Calculated properties

SiH₃SiH₂ adsorbed on Si-terminated NbSi₂(101̄2) precovered with 6.5 Br per nm², 1.53 nm² surface supercell
functional: optB88-vdW//rev-vdW-DF2
remark: the same calculation in rev-vdW-DF2 missed its lab check on clean surfaces; the surface itself rearranges; the layer rearranges into a higher form than its reference, and a lower one may exist; an adsorbed state may be short-lived; the clean surface was searched harder than the layer
adsorption energy penalty vs. the clean surface (positive = weaker binding): 0.71 eV

MoCp(CO)2(NO) adsorbed on Mo(321) precovered with 10.8 NH per nm², 1.67 nm² surface supercell
functional: rev-vdW-DF2
remark: this method missed its lab check on clean surfaces; the surface itself rearranges; an adsorbed state may be short-lived; it may split as it lands; it binds differently on the clean surface
adsorption energy penalty vs. the clean surface (positive = weaker binding): 4.65 eV

SiH₃SiH₂SiH₂ adsorbate on Ni/Si-terminated NiSi(111) with a preadsorbed iPr-amd density of 1.3 nm⁻², 1.54 nm² cell, iPr-amd: N,N'-diisopropylacetamidinate
functional: r2SCAN+rVV10//rev-vdW-DF2
remark: the same calculation in rev-vdW-DF2 missed its lab check on clean surfaces; the clean surface's cell may differ in width
adsorption energy penalty vs. the clean surface (positive = weaker binding): 0.00 eV

BH₃(ads) on F-precovered Ir(211) with an F areal density of 12.8 × 10^14 cm⁻², 1.09 nm² surface supercell
functional: r2SCAN+rVV10//rev-vdW-DF2
remark: the same calculation in rev-vdW-DF2 missed its lab check on clean surfaces; the layer rearranges into a higher form than its reference, and a lower one may exist; an adsorbed state may be short-lived
adsorption energy penalty vs. the clean surface (positive = weaker binding): 0.57 eV

CH3 adsorbed on Si-terminated tetragonal MoSi2(112) precovered with 3.6 (Cp) per nm², 1.65 nm² surface supercell
functional: RPBE//rev-vdW-DF2
remark: the same calculation in rev-vdW-DF2 missed its lab check on clean surfaces; the search may have missed a lower arrangement of the layer; the clean surface's cell may differ in width
adsorption energy penalty vs. the clean surface (positive = weaker binding): 0.82 eV

NH₂NH on Ru(0001) with 1.9 preadsorbed MeCp ligands per nm², 1.59 nm² surface supercell
functional: r2SCAN+rVV10//rev-vdW-DF2
remark: the same calculation in rev-vdW-DF2 missed its lab check on clean surfaces; the clean surface's cell may differ in width
adsorption energy penalty vs. the clean surface (positive = weaker binding): 0.40 eV

CH₃ adsorbate on Co/Si-terminated CoSi(100) with a preadsorbed iPr-amd density of 1.3 nm⁻², 1.56 nm² cell, iPr-amd: N,N'-diisopropylacetamidinate
functional: rev-vdW-DF2
remark: this method missed its lab check on clean surfaces; the clean surface's cell may differ in width
adsorption energy penalty vs. the clean surface (positive = weaker binding): 0.13 eV

SiH₃CH₃ on CH₃-covered C54 TiSi₂(111) (Si-terminated, initially 10.3 CH₃/nm²), 1.36 nm² surface supercell
functional: rev-vdW-DF2
remark: this method missed its lab check on clean surfaces; the surface itself rearranges; the layer rearranges into a lower form than its reference; the layer has a lower arrangement that the search missed; may include a further rebuilding of the surface; it binds differently on the clean surface
adsorption energy penalty vs. the clean surface (positive = weaker binding): 0.18 eV